formula; space group; theory; energy of mixing from MgCd4Te5 and MgCd4S5 in the Imm2 structure [meV/atom]
Cd4MgS4Te; Imm2; BEEF-vdW; 39.04